Computed values

GGA-PBE run on VSnS4 (P-3m1) finished: electronic density of states near the Fermi level (within about 0.4 eV) = 0.404 states/eV per atom, spin polarization near the Fermi level = 79.80 %, highest spin magnetic moment among all atomic sites = 1.405 μ_B